Calculated properties

Q: What does WC give for cubic WO3?
A: The ΔE (vs. P4/nmm phase) is 22.09 meV atom⁻¹.